First-principles data

Calculations on an O atom (in O2; bonded to O, and to C of the surface) of reacted O2 (turned into CH3O2 (with CH3 from the slab, on Si)) on am-SiO2 with a surface concentration of 4.1 Si-CH3 moieties per nm² (adsorbed at a surface density of 0.69 × 10¹⁴ per cm²) with HSE06 ΔSCF on r2SCAN+rVV10 geometries (remark: its lab check passed, but had no case like this; one small patch, and a learned potential made the glass; other products may be lower; less sure, as electrons probably drifted into a level that the hole pulls down) yield a BE(O 1s) relative to E_vac of the surface prior to adsorption (single-line experimental calibration) of 539.33 eV and an O 1s BE shift from the substrate signal of 2.05 eV.
Calculations on an O atom (bonded to C, and to Hf of the surface; accepting an H bond from O) of intact adsorbed acetylacetone (enol) on bare monoclinic HfO2(-111) (coverage 0.76 per nm²) with r2SCAN ΔSCF on r2SCAN+rVV10 geometries (remark: its lab check passed, but had no case like this; at best metastable, as a reacted form is lower) yield a BE(O 1s) relative to E_vac of the surface prior to adsorption (single-line experimental calibration) of 536.63 eV, an O 1s BE shift from the substrate signal of 1.15 eV, an O 1s core-level shift excluding final-state screening, relative to the same line of the substrate of 0.37 eV and a ΔBE_final(O 1s) vs. substrate peak of 0.78 eV.
With PBEsol ΔSCF on r2SCAN+rVV10 geometries, we obtain for a surface O atom (bonded to Al, and to Si of the adsorbate; 2.1 Å above the adsorbate-free surface's top heavy atom) beside reacted SiI4 (split into I3Si (on Al and O) and I (on Al)) on clean (0001) face of Al2O3 in the alpha phase (adsorbed at a surface density of 0.73 × 10¹⁴ per cm²) (remark: its lab check passed, but had no case like this; other products may be lower) a BE(O 1s) relative to E_vac of the surface prior to adsorption (single-line experimental calibration) of 536.48 eV and an O 1s BE shift from the substrate signal of 1.02 eV.
Calculations on a surface O atom (bonded to H and Ga, and to Zr of the adsorbate; donating an H bond to O; 1.1 Å below the adsorbate-free surface's top heavy atom) beside intact adsorbed ZrCp(NMe2)3 on InGaZnO4 (amorphous, 6.9 surface OH per nm²) (adsorbed at a surface density of 0.86 × 10¹⁴ per cm²) with r2SCAN ΔSCF on r2SCAN+rVV10 geometries (remark: its lab check passed, but had no case like this; one small patch, and a learned potential made the glass; the surface is metastable, as it has a lower form; at best metastable, as a reacted form is lower) yield a BE(O 1s) relative to E_vac of the surface prior to adsorption (single-line experimental calibration) of 536.34 eV, an O 1s BE shift from the substrate signal of 1.80 eV, an O 1s core-level shift excluding final-state screening, relative to the same line of the substrate of 0.81 eV and a ΔBE_final(O 1s) vs. substrate peak of 0.99 eV.